compound; symmetry; theory; remark; longitudinal speed of sound in a polycrystal [km/s]; transverse speed of sound in a polycrystal [km/s]; elastic Debye temperature [K]; measured
orthorhombic Fe₃B₄; No. 71; PBEsol; -; 8.556; 4.667; 791.8; -
Hf10Zn4AlGa; Cmmm; PBEsol; doubtful: it relaxed to a cell whose proportions differ from the given one's by over 8%; 3.917; 2.055; 259.0; -
Sr4O3; P-43m; AM05; -; 4.199; 1.876; 213.2; -
cubic SrAuP; No. 198; SevenNet-0 (machine-learned potential); -; 3.202; 1.447; 166.5; -
cubic calcium metagermanate perovskite; No. 221; PBEsol; -; 8.392; 4.972; 750.0; CaGeO3 (perovskite, Pnma): longitudinal speed of sound 8.15 km/s (isotropic aggregate value), transverse speed of sound 4.59 km/s
monoclinic PdPt₃Si₄; No. 6; PBEsol; -; 5.082; 2.594; 352.4; -